Measurements on CoF3 (rhombohedral VF3 type, R-3c) find an ordered moment of 4.4 μB (for Co, neutron diffraction). r2SCAN+U predicts that CoF3 (cobalt fluoride) in C2/m, no. 12 has a maximum atomic magnetic moment μ_max of 3.11 Bohr magnetons, a μ_0M_s of 0.00 T and an energy gain of the FM state over the most stable alternative spin configuration of -154 meV per magnetic atom.